Calculated properties

According to RPBE, the (10-10) surface of MoIr in R-3m (6.3 Å film) has a density of states within about 0.2 eV of the Fermi level of 1.061 states/eV per atom.
According to DFT (PBEsol), a Ni₂Pt₂MoTi(010) slab in Cm, No. 8 (8.2 Å thick) has a density of states within about 0.2 eV of the Fermi level of 0.846 states/eV per atom.
At the rev-vdW-DF2 level, yttrium monochloride (YCl) in R-3m, No. 166 shows a density of states within about 0.2 eV of the Fermi level of 1.646 states/eV per atom and a mean Fermi velocity of 0.924 10⁵ m/s.
According to DFT (PBEsol), the (10-10) surface of NbSiC2 in P63mc (8.2 Å film) has a density of states within about 0.2 eV of the Fermi level of 0.274 states/eV per atom.
At the DFT (PBE) level, a (101)-cut slab of CuAl₂ (thickness ~8 Å, Ru replacing the outermost Cu atoms) (remark: doubtful) shows a density of states within about 0.2 eV of the Fermi level of 0.427 states/eV per atom.
At the RPBE level, a (110)-cut slab of tungsten (W) (~11 Å thick) shows a density of states within about 0.2 eV of the Fermi level of 0.686 states/eV per atom.
According to DFT (PBEsol), a NbVSe₄(001) slab in P2₁/c, No. 14 (11.5 Å thick) has a density of states within about 0.2 eV of the Fermi level of 0.580 states/eV per atom, a spin polarisation near the Fermi level of 35.78 % and a largest spin moment on one atom of 0.888 μB.
At the LDA (VWN)+SOC level, the (111) surface of HgAg3 in Pm-3m (4.7 Å film) shows a density of states within about 0.2 eV of the Fermi level of 0.390 states/eV per atom.
At the DFT (PBEsol) level, a (100) film of CaPd2As2 (about 9 Å thick (on the ordered crystal's own axes)) (remark: doubtful) shows a density of states within about 0.2 eV of the Fermi level of 0.431 states/eV per atom.
At the DFT (PBE) level, a NiCoGeSi(010) slab in Pmc2₁, No. 26 (5.8 Å thick) shows a density of states within about 0.2 eV of the Fermi level of 0.447 states/eV per atom.
At the DFT (PBE) level, a TiRuO₄(010) slab in Cmmm, No. 65 (13.3 Å thick) shows a density of states within about 0.2 eV of the Fermi level of 0.511 states/eV per atom, a spin polarisation near the Fermi level of -19.34 % and a largest spin moment on one atom of 0.911 μB.
According to revPBE, the (110) surface of B2 NiAl in Pm-3m (12.3 Å film) has a density of states within about 0.2 eV of the Fermi level of 0.490 states/eV per atom.
According to DFT (PBEsol), the (100) surface of PdNiGe2 in Pmn21 (5.3 Å film) has a density of states within about 0.2 eV of the Fermi level of 0.456 states/eV per atom.
According to DFT-LDA, TiHfN in Pmn2₁, No. 31 has a density of states within about 0.2 eV of the Fermi level of 0.462 states/eV per atom.
According to DFT (PBE), Ir₂B₃ in C2/m, No. 12 has a density of states within about 0.2 eV of the Fermi level of 0.314 states/eV per atom.
According to WC, a CSi₇(11-20) slab in P3m1, No. 156 (5.4 Å thick) has a density of states within about 0.2 eV of the Fermi level of 0.207 states/eV per atom.
At the r²SCAN+D3(BJ) level, a (100) film of NaAlSi (about 8 Å thick, with Zn for the outermost Al) (remark: doubtful) shows a density of states within about 0.2 eV of the Fermi level of 0.618 states/eV per atom.
According to DFT (PBEsol), the (110) surface of Ru2IrNi2Al5 in P4mm (4.2 Å film) has a density of states within about 0.2 eV of the Fermi level of 0.965 states/eV per atom.
According to DFT (PBE), the (010) surface plane of titanium monosilicide (TiSi) in Cmmm, No. 65 (16.4 Å thick) has a density of states within about 0.2 eV of the Fermi level of 0.647 states/eV per atom.
At the DFT (PBE) level, TiHfSi₄ in Amm2, No. 38 shows a density of states within about 0.2 eV of the Fermi level of 0.223 states/eV per atom.
According to LDA+SOC, HfSrTe₆ in Amm2, No. 38 has a density of states within about 0.2 eV of the Fermi level of 0.344 states/eV per atom.
According to PBE+SOC, the (110) surface of B2 RuTi in Pm-3m (10.9 Å film) has a density of states within about 0.2 eV of the Fermi level of 0.692 states/eV per atom.
According to DFT (PBEsol), a W₃GeSi₅(010) slab in Fmm2, No. 42 (20.7 Å thick) has a density of states within about 0.2 eV of the Fermi level of 0.369 states/eV per atom.
According to DFT (PBEsol), a (0001)-cut slab of aluminum (Al) (~7 Å thick) has a density of states within about 0.2 eV of the Fermi level of 0.380 states/eV per atom.
According to r2SCAN meta-GGA, a FeSi-type SnRh(001) slab (5.1 Å thick) has a density of states within about 0.2 eV of the Fermi level of 0.493 states/eV per atom.
According to DFT (PBEsol), an AuHf₂(110) slab in I4/mmm, No. 139 (6.8 Å thick) has a density of states within about 0.2 eV of the Fermi level of 1.504 states/eV per atom.
According to DFT (PBEsol), a hcp iron(11-20) slab (7.3 Å thick) (remark: doubtful) has a density of states within about 0.2 eV of the Fermi level of 2.208 states/eV per atom.
At the DFT (PBEsol) level, a (100)-cut slab of WTaO₄ (~10 Å slab cut parallel to {110} of the tetragonal parent structure, with S occupying the outermost O sites) shows a density of states within about 0.2 eV of the Fermi level of 0.463 states/eV per atom.
According to PW91, Cu₅Ni in C2/m, No. 12 has a density of states within about 0.2 eV of the Fermi level of 0.413 states/eV per atom.
According to optB88-vdW, the (0001) surface of Ru3Ga in P63/mmc (8.6 Å film) has a density of states within about 0.2 eV of the Fermi level of 1.369 states/eV per atom.
According to LDA (VWN), the (111) surface plane of nickel disilicide (NiSi₂) in Fm-3m, No. 225 (6.2 Å thick) has a density of states within about 0.2 eV of the Fermi level of 0.439 states/eV per atom.
At the DFT (PBEsol) level, the (100) surface plane of cerium nickel borocarbide (CeNi₂B₂C) in I4/mmm, No. 139 (5.4 Å thick) (remark: doubtful) shows a density of states within about 0.2 eV of the Fermi level of 1.404 states/eV per atom.